Crystal	Space group	System	Method	Remark	Calculated band gap Eg [eV]
TiZrHf2Se8	C2/m, #12	ultrathin sheet, 3 layers	GLLB-SC	-	0.6
Ga2WNb5	P-4m2, #115	-	PBEsol	-	0.0
Al4RuFeNi2La2	P-4m2, #115	-	PBEsol	-	0.0
SrTl	Pm-3m	(110) surface, 17.0 Å film	HSE06	-	0.0
Ge3Si	I-42d	(110) surface, 15.9 Å film, hydrogen-capped	r2SCAN	-	1.1
Hf2SiGe	P4/mmm, #123	-	AM05	-	0.0
Pt5NiGeSi2	I-4m2	(100) surface, 5.8 Å film	PBEsol	-	0.0
Mn8Si	I4/mmm, #139	(110) slab, 15.6 Å film	PBEsol	doubtful	0.0
CsHS	I4/m, #87	(101) slab, 18.0 Å film	HSE06	-	4.2
TiSi2C3	Imm2, #44	(010) slab, 9.6 Å film	BLYP	-	0.2
GaNi4Pt4	-	(100) surface slab, about 8 Å thick (on the ordered crystal's own axes), with Au for the outermost Ni	PBEsol	-	0.0
Ga3NPSb	Imm2, #44	-	PBEsol	-	0.0
In2Ti6O	Fm-3m, #225	(111) slab, 19.1 Å film	HSE06	-	0.0
FePd6Zn5	C2/m	(100) surface, 6.5 Å film	HISS	-	0.0
Bi2In3Sr2	C2/m, #12	-	TM	-	0.0
YSiO	R-3m, #166	(11-20) slab, 3.8 Å film	HISS	-	0.8
TaMnGe	P-62m	(10-10) surface, 22.2 Å film	HSE12s	-	0.0
AlRhFeHf	-	(110) surface slab, about 9 Å thick	HSE06	-	0.0
La3YPo4	Pm-3m	-	PBEsol	-	0.0
PdRb2SSe	Imm2, #44	-	r2SCAN	-	1.2
Co2CaB2N	I4/mmm, #139	(100) slab, 5.1 Å film	r2SCAN	-	0.0
CoO8Cl2	R-3, #148	-	mBEEF	doubtful: the run may have ended in a false, metastable or unconverged electronic or spin state	0.0
TlRbS	C2/m, #12	(110) slab, 8.4 Å film	GW (G0W0@r²SCAN)	-	3.0
Nb2Co2In	P4/mbm	(101) surface, 8.4 Å film	HISS	-	0.0